First-principles data

With r2SCAN+rVV10, we obtain for C12H10ClNO2Ru (P-1) a shear modulus of 6.6 GPa, a Young's modulus of 17.4 GPa, a Poisson ratio of 0.31, a density of 2.09 g/cm³, a hydrostatic bulk modulus of 15.2 GPa and a universal anisotropy index of 2.7. Calculations on Zn3K2O4 (C2/c, #15) with r2SCAN yield an elastic constant (C46) of 7.7 GPa. Calculations on Zn5MnO10B2 (Pmc21, #26) with r2SCAN+U yield a mean Bader charge (Zn) of 1.39 e, a mean Bader charge (Mn) of 1.95 e, a mean Bader charge (B) of 2.41 e and a mean Bader charge (O) of -1.37 e. With r2SCAN, we obtain for Pd7La (Fm-3m, #225) a field gradient Vzz (La) of 0.00 ×10²¹ V/m². Calculations on CaAg2ZnF8 (P-1) with HSE06 yield a theoretical least direct gap of 2.90 eV. With r2SCAN, we obtain for Pd12TiSb3 (P4/mmm, #123) a theoretical band gap with spin-orbit coupling of 0.00 eV. Calculations on PuCuPb2O8 (C2/m, #12) with r2SCAN+U yield a nearest neighbours (Pu–O) of 1.83 Å, a nearest neighbours (Cu–O) of 1.89 Å and a nearest neighbours (Pb–O) of 2.13 Å. With r2SCAN+rVV10, we obtain for PuLa3Rb4Se8 (R-3m, #166) an energy above hull of 1 meV/atom, a cohesive energy of 4.60 eV/atom, a density of 5.11 g/cm³ and a formation energy with spin-orbit coupling of -2.014 eV/atom. Calculations on ordered Ba0.25Ca0.75S (P63/mmc, #194) with r2SCAN+rVV10 yield an elastic constant (C11) of 99.3 GPa, an elastic constant (C12) of 34.2 GPa, an elastic constant (C13) of 36.3 GPa, an elastic constant (C33) of 108 GPa and an elastic constant (C44) of 44.3 GPa. With r2SCAN+rVV10, we obtain for Ba6TlI5 (C2/m, #12) a mean Bader charge (Tl) of -2.28 e, a mean Bader charge (Ba) of 1.21 e and a mean Bader charge (I) of -0.99 e. Calculations on Cu4Ca3Ge4 (Immm, #71) with r2SCAN yield an interband ε2 (0.5 eV) of 46, an interband ε2 (0.75 eV) of 38, an interband ε2 (1 eV) of 21, an interband ε2 (1.25 eV) of 14, an interband ε2 (1.5 eV) of 10 and an interband ε2 (2 eV) of 8.4. Calculations on Au5Ag (Cm, #8) with r2SCAN yield a reflectance (450 nm) of 48 %, a reflectance (550 nm) of 58 %, a reflectance (633 nm) of 87 % and a reflectance (650 nm) of 90 %.